First-principles data

| Formula | Case | Theory | Remark | ²H quadrupole coupling C_Q (eQV_zz/h) [MHz] | Electric-field-gradient (EFG) asymmetry η |
|---|---|---|---|---|---|
| amorphous Ga-Zn oxide (Ga:Zn = 2:1) | H atom (neighbours Ga at 1.57 Å (which has 3 O); nearest O at 2.66 and 2.73 Å) at an O vacancy holding one H (charge +1; as H on metal; the missing O was bonded to 2 Ga and 2 Zn; nearest metals Ga at 1.8 Å, Zn at 2.1 Å, Ga at 2.4 Å, Zn at 2.6 Å and Ga at 3.4 Å) | LAK on r2SCAN geometries | such values missed their lab check, which had only other elements; a learned potential made the glass | 0.080 | 0.05 |
| indium zinc oxide (amorphous, 1 In per 1 Zn) | H atom (of a hydroxyl; nearest O at 1.065 and 1.36 Å; its O has In at 2.15 Å (which has 6 O), In at 2.24 Å (5 O), In at 2.36 Å (6 O)) at interstitial H (charge +1; as a hydroxyl; nearest metals In at 2.6 Å, In at 2.6 Å, In at 2.7 Å, In at 2.8 Å and In at 2.8 Å) | r2SCAN | such values missed their lab check, which had only other elements; a learned potential made the glass; includes a lasting rearrangement of the glass | 0.087 | 0.03 |
| amorphous In-Ga-Zn oxide (In:Ga:Zn = 3:1:1) | H atom (neighbours Ga at 1.86 Å (which has 4 O), In at 2.29 Å (5 O); nearest O at 2.54 and 2.61 Å) at an O vacancy holding one H (charge +1; as H on metal; the missing O was bonded to 3 In and 1 Ga; nearest metals Ga at 2.0 Å, In at 2.3 Å, In at 2.4 Å, In at 2.5 Å and In at 2.9 Å) | LAK on r2SCAN geometries | such values missed their lab check, which had only other elements; a learned potential made the glass | 0.016 | 0.34 |
| low-density non-crystalline InGaZnO$_{4}$ (mass density 5.24 g/cm³) | H atom (of a hydroxyl; nearest O at 0.968 and 2.52 Å; its O has Zn at 2.04 Å (which has 4 O), Zn at 2.18 Å (5 O), In at 2.24 Å (5 O)) at interstitial H (charge -1; as a hydroxyl; nearest metals Zn at 2.5 Å, In at 2.7 Å, Zn at 2.7 Å, Ga at 3.0 Å and Zn at 3.2 Å) | HSE06 on r2SCAN geometries | such values missed their lab check, which had only other elements; a learned potential made the glass; metals trap two of the electrons, and in HSE06 such forms are almost never as stable as charge +1; includes a lasting rearrangement of the glass | 0.303 | 0.03 |
| amorphous In-Ga-Zn oxide (In:Ga:Zn = 2:3:1) | H atom (of a hydroxyl; nearest O at 1.004 and 1.64 Å; its O has Ga at 1.90 Å (which has 4 O), In at 2.12 Å (6 O)) at interstitial H (charge -1; as a hydroxyl; nearest metals Ga at 2.5 Å, In at 2.5 Å, Ga at 2.6 Å, Ga at 3.0 Å and Ga at 3.0 Å) | LAK on r2SCAN geometries | such values missed their lab check, which had only other elements; a learned potential made the glass; it may ionize in a larger cell; metals trap two of the electrons, and in HSE06 such forms are almost never as stable as charge +1 | 0.177 | 0.09 |
| amorphous indium gallium zinc oxide with an atomic ratio of In:Ga:Zn = 2:2:1 | H atom (neighbours In at 1.89 Å (which has 5 O), In at 1.92 Å (5 O); nearest O at 2.62 and 2.69 Å) at interstitial H (charge -1; as H on metal; nearest metals In at 1.9 Å, In at 1.9 Å, Zn at 3.0 Å, Ga at 3.3 Å and In at 3.4 Å) | r2SCAN | such values missed their lab check, which had only other elements; a learned potential made the glass; usually not the lowest form at this charge | 0.060 | 0.20 |
| amorphous In-Ga-Zn oxide (In:Ga:Zn = 2:1:1) | H atom (of a hydroxyl; nearest O at 1.005 and 1.66 Å; its O has Ga at 1.89 Å (which has 4 O), Zn at 2.04 Å (5 O)) at interstitial H (charge +1; as a hydroxyl; nearest metals Zn at 2.3 Å, Ga at 2.4 Å, Zn at 2.9 Å, Zn at 3.0 Å and In at 3.0 Å) | HSE06 on r2SCAN geometries | such values missed their lab check, which had only other elements; a learned potential made the glass; the structure isn't a minimum in HSE06 | 0.185 | 0.06 |
| gallium zinc oxide (amorphous, 1 Ga per 5 Zn) | H atom (neighbours Zn at 1.62 Å (which has 2 O), Zn at 1.75 Å (3 O); nearest O at 2.81 and 2.97 Å) at an O vacancy holding two H (charge 0; as two H on metals; the missing O was bonded to 4 Zn; nearest metals Zn at 1.7 Å, Zn at 1.8 Å, Zn at 2.8 Å, Zn at 2.9 Å and Zn at 3.7 Å) | HSE06 on r2SCAN geometries | such values missed their lab check, which had only other elements; a learned potential made the glass | 0.089 | 0.04 |
| amorphous indium gallium zinc oxide with an atomic ratio of In:Ga:Zn = 10:1:1 | H atom (neighbours In at 1.80 Å (which has 4 O); nearest O at 2.53 and 2.65 Å) at interstitial H (charge -1; as H on metal; nearest metals In at 1.8 Å, In at 2.7 Å, In at 2.7 Å, In at 3.1 Å and In at 3.1 Å) | r2SCAN | such values missed their lab check, which had only other elements; a learned potential made the glass; usually not the lowest form at this charge | 0.049 | 0.05 |
| amorphous In-Zn oxide (In:Zn = 1:3) | H atom (neighbours Zn at 1.71 Å (which has 3 O), Zn at 1.72 Å (3 O); nearest O at 2.79 and 2.88 Å) at an O vacancy holding one H (charge -1; as H on metal; the missing O was bonded to 1 In and 3 Zn; nearest metals Zn at 2.0 Å, Zn at 2.1 Å, Zn at 2.4 Å, In at 2.5 Å and Zn at 3.1 Å) | HSE06 on r2SCAN geometries | such values missed their lab check, which had only other elements; a learned potential made the glass; it may ionize in a larger cell; metals trap two of the electrons, and in HSE06 such forms are almost never as stable as charge +1; includes a lasting rearrangement of the glass | 0.043 | 0.78 |
| amorphous indium gallium zinc oxide with an atomic ratio of In:Ga:Zn = 5:1:6 | H atom (of a hydroxyl; nearest O at 0.968 and 2.79 Å; its O has Zn at 2.09 Å (which has 4 O), In at 2.32 Å (6 O), In at 2.39 Å (5 O)) at interstitial H (charge +1; as a hydroxyl; nearest metals Zn at 2.6 Å, In at 2.7 Å, In at 2.7 Å, In at 2.9 Å and Zn at 2.9 Å) | r2SCAN | such values missed their lab check, which had only other elements; a learned potential made the glass | 0.304 | 0.03 |
| amorphous-phase Ga$_{2}$O$_{3}$ | H atom (neighbours Ga at 1.55 Å (which has 3 O); nearest O at 2.28 and 2.62 Å) at interstitial H (charge -1; as H on metal; nearest metals Ga at 1.6 Å, Ga at 2.4 Å, Ga at 2.6 Å, Ga at 2.9 Å and Ga at 2.9 Å) | LAK on r2SCAN geometries | such values missed their lab check, which had only other elements; a learned potential made the glass; the structure isn't a minimum in HSE06; usually not the lowest form at this charge | 0.082 | 0.09 |
| amorphous indium gallium zinc oxide with an atomic ratio of In:Ga:Zn = 3:1:2 | H atom (neighbours In at 1.85 Å (which has 4 O), In at 1.99 Å (5 O); nearest O at 2.75 and 2.79 Å) at an O vacancy holding one H (charge +1; as H on metal; the missing O was bonded to 2 In, 1 Ga and 1 Zn; nearest metals In at 2.0 Å, In at 2.2 Å, Ga at 2.3 Å, Zn at 2.9 Å and Ga at 3.3 Å) | r2SCAN | such values missed their lab check, which had only other elements; a learned potential made the glass | 0.058 | 0.22 |
| amorphous Ga-Zn oxide (Ga:Zn = 5:1) | H atom (neighbours Ga at 1.55 Å (which has 4 O); nearest O at 2.36 and 2.46 Å) at interstitial H (charge -1; as H on metal; nearest metals Ga at 1.6 Å, Ga at 2.4 Å, Ga at 2.9 Å, Ga at 3.0 Å and Zn at 3.1 Å) | LAK on r2SCAN geometries | such values missed their lab check, which had only other elements; a learned potential made the glass; usually not the lowest form at this charge | 0.083 | 0.12 |
| indium gallium oxide (amorphous, 1 In per 1 Ga) | H atom (of a hydroxyl; nearest O at 1.002 and 1.55 Å; its O has Ga at 1.88 Å (which has 4 O), Ga at 1.96 Å (6 O)) at interstitial H (charge -1; as a hydroxyl; nearest metals Ga at 2.4 Å, Ga at 2.4 Å, Ga at 2.6 Å, In at 2.9 Å and In at 3.1 Å) | LAK on r2SCAN geometries | such values missed their lab check, which had only other elements; a learned potential made the glass; it may ionize in a larger cell; metals trap two of the electrons, and in HSE06 such forms are almost never as stable as charge +1; includes a lasting rearrangement of the glass | 0.173 | 0.12 |
| amorphous In-Ga-Zn oxide (In:Ga:Zn = 2:1:2) | H atom (neighbours Zn at 1.64 Å (which has 3 O), In at 2.05 Å (4 O); nearest O at 2.51 and 2.68 Å) at interstitial H (charge -1; as H on metal; nearest metals Zn at 1.6 Å, In at 2.0 Å, Zn at 2.8 Å, Zn at 3.5 Å and Zn at 3.6 Å) | HSE06 on r2SCAN geometries | such values missed their lab check, which had only other elements; a learned potential made the glass; usually not the lowest form at this charge | 0.045 | 0.68 |
| gallium zinc oxide (amorphous, 1 Ga per 2 Zn) | H atom (of a hydroxyl; nearest O at 0.973 and 2.34 Å; its O has Zn at 2.06 Å (which has 4 O), Zn at 2.21 Å (4 O), Zn at 2.30 Å (5 O)) at interstitial H (charge +1; as a hydroxyl; nearest metals Zn at 2.5 Å, Zn at 2.5 Å, Zn at 2.7 Å, Zn at 2.9 Å and Zn at 3.2 Å) | r2SCAN | such values missed their lab check, which had only other elements; a learned potential made the glass; includes a lasting rearrangement of the glass | 0.283 | 0.03 |
| amorphous indium gallium zinc oxide with an atomic ratio of In:Ga:Zn = 4:2:3 | H atom (neighbours In at 1.82 Å (which has 4 O); nearest O at 2.65 and 2.69 Å) at interstitial H (charge -1; as H on metal; nearest metals In at 1.8 Å, Ga at 2.3 Å, Ga at 2.7 Å, Zn at 2.8 Å and Zn at 3.0 Å) | HSE06 on r2SCAN geometries | such values missed their lab check, which had only other elements; a learned potential made the glass; usually not the lowest form at this charge | 0.047 | 0.16 |
| amorphous indium gallium zinc oxide with an atomic ratio of In:Ga:Zn = 1:3:2 | H atom (neighbours Ga at 1.71 Å (which has 4 O), In at 2.00 Å (4 O); nearest O at 2.52 and 2.66 Å) at an O vacancy holding one H (charge +1; as H on metal; the missing O was bonded to 1 In and 2 Ga; nearest metals Ga at 1.8 Å, In at 2.1 Å, Ga at 2.8 Å, Ga at 3.2 Å and Ga at 3.2 Å) | LAK on r2SCAN geometries | such values missed their lab check, which had only other elements; a learned potential made the glass | 0.044 | 0.62 |
| amorphous indium gallium zinc oxide with an atomic ratio of In:Ga:Zn = 1:1:2 | H atom (of a hydroxyl; nearest O at 0.991 and 1.62 Å; its O has Zn at 1.93 Å (which has 4 O), Ga at 1.99 Å (5 O)) at interstitial H (charge -1; as a hydroxyl; nearest metals Zn at 2.3 Å, Zn at 2.3 Å, Ga at 2.5 Å, Ga at 2.8 Å and In at 3.0 Å) | LAK on r2SCAN geometries | such values missed their lab check, which had only other elements; a learned potential made the glass; metals trap two of the electrons, and in HSE06 such forms are almost never as stable as charge +1 | 0.205 | 0.05 |
| amorphous indium gallium zinc oxide with an atomic ratio of In:Ga:Zn = 5:1:3 | H atom (of a hydroxyl; nearest O at 0.982 and 1.88 Å; its O has In at 2.20 Å (which has 6 O), In at 2.29 Å (5 O)) at interstitial H (charge -1; as a hydroxyl; nearest metals In at 2.5 Å, In at 2.6 Å, In at 2.6 Å, In at 2.7 Å and Zn at 3.4 Å) | LAK on r2SCAN geometries | such values missed their lab check, which had only other elements; a learned potential made the glass; it may ionize in a larger cell; metals trap two of the electrons, and in HSE06 such forms are almost never as stable as charge +1; includes a lasting rearrangement of the glass | 0.240 | 0.09 |
| amorphous-phase In$_{2}$O$_{3}$ | H atom (of a hydroxyl; nearest O at 0.989 and 1.69 Å; its O has In at 2.20 Å (which has 6 O), In at 2.21 Å (5 O), In at 2.36 Å (5 O)) at interstitial H (charge -1; as a hydroxyl; nearest metals In at 2.2 Å, In at 2.4 Å, In at 2.5 Å, In at 3.0 Å and In at 3.4 Å) | r2SCAN | such values missed their lab check, which had only other elements; a learned potential made the glass; it may ionize in a larger cell; metals trap two of the electrons, and in HSE06 such forms are almost never as stable as charge +1 | 0.222 | 0.06 |
| amorphous indium gallium zinc oxide with an atomic ratio of In:Ga:Zn = 4:1:1 | H atom (of a hydroxyl; nearest O at 0.992 and 1.80 Å; its O has Zn at 2.02 Å (which has 4 O), In at 2.25 Å (5 O), In at 2.40 Å (5 O)) at interstitial H (charge +1; as a hydroxyl; nearest metals Zn at 2.5 Å, In at 2.6 Å, Ga at 2.6 Å, In at 2.7 Å and In at 3.0 Å) | LAK on r2SCAN geometries | such values missed their lab check, which had only other elements; a learned potential made the glass | 0.215 | 0.03 |
| indium zinc oxide (amorphous, 1 In per 5 Zn) | H atom (of a hydroxyl; nearest O at 0.972 and 2.23 Å; its O has Zn at 1.98 Å (which has 3 O), Zn at 2.06 Å (5 O), In at 2.27 Å (7 O)) at interstitial H (charge -1; as a hydroxyl; nearest metals Zn at 2.4 Å, Zn at 2.5 Å, Zn at 2.5 Å, Zn at 2.5 Å and Zn at 2.6 Å) | LAK on r2SCAN geometries | such values missed their lab check, which had only other elements; a learned potential made the glass; it may ionize in a larger cell; metals trap two of the electrons, and in HSE06 such forms are almost never as stable as charge +1 | 0.279 | 0.02 |